Calculated properties

Q: What does ωB97X-D3(BJ) give for an intermediate of the gas-phase oxidative addition TaHCp2 + N2H4 → TaH(NH2)2Cp2 (triplet state, old and new bonds both present)?
A: The length of the N-N bond cleaved in the reaction is 1.44 Å, the Mayer bond order of the nitrogen–nitrogen bond that breaks during the reaction is 0.96, the Ta···N separation for the shorter bond made in the reaction is 2.22 Å, the Mayer BO of the shorter Ta-N bond created by the reaction is 0.47, the internuclear distance R(Ta–N) for the longer bond formed on going from reactants to products is 2.30 Å and the Mayer BO of the longer Ta-N bond created by the reaction is 0.38.

Q: What does HISS give for extra O atom at an interstitial site near the amorphous HfO2/amorphous InGaZn4O7 interface (amorphous InGaZn4O7 layer, 0.5 Å away from interface 1, bonded to 2 oxygen when the charge is +2, and to 2 hafnium and 1 zinc when it is -2, Fermi level at the top of the valence band of amorphous InGaZn4O7, with respect to O2 molecules) (remark: one site in one model; includes a wider rearrangement of the stack; the defect moves or rebonds away from this site; not checked against measurements)?
A: The defect formation energy E_f for q = -2 is 5.44 eV.